crystal, symmetry, system, theory, result
Li5InF8, I-4m2, -, vdW-DF2, calculated Eg (direct) 4.361 eV
ordered Mg0.5Zn0.5Se, R3m, under 6 GPa pressure, hybrid DFT (HSE06), calculated Eg (direct) 3.130 eV
YAlO3, R-3, -, DFT (LDA), calculated Eg (direct) 4.742 eV
Al4As3Bi, P-43m, -, DFT-PBEsol, calculated Eg (direct) 0.284 eV
RbIn4I5, I4/m, "(001) biaxial strain, ε = +1.5%", hybrid DFT (HSE06), calculated Eg (direct) 2.498 eV; total energy per atom referenced to zero strain 1.927 meV per atom; mean in-plane stress σ∥ (positive = tensile) 0.433 GPa
PbLaNaSeTe2, Cmcm, -, CAM-B3LYP, calculated Eg (direct) 4.595 eV
ordered GeS0.5Te0.5, Cm, -, r²SCAN0, calculated Eg (direct) 1.440 eV
Ga2AlNP2, Imm2, -, AM05, calculated Eg (direct) 0.376 eV